transition-state theory on r²SCAN+rVV10 gives the reaction O-SiMe(OMe)2* + H2O → O-SiMe(OH)(OMe)* + MeOH (co-reactant's ligand exchange; following O-H* + SiMe(OMe)3 → O-SiMe(OMe)2* + MeOH; the grafted Si is bonded to one O of the surface) on hydroxylated α-cristobalite SiO₂(101) (single silanols, 4.9 OH/nm²) (simulation box cross-sectional area: 1.63 nm2) (remark: this method missed its lab check on barriers; a higher saddle may lie on the way) a log10 of the first-order rate constant in s⁻¹ for barrier crossing from the adsorbed state at 300 °C of 1.5 and a log10 of the first-order rate constant in s⁻¹ for barrier crossing from the adsorbed state at 400 °C of 2.9.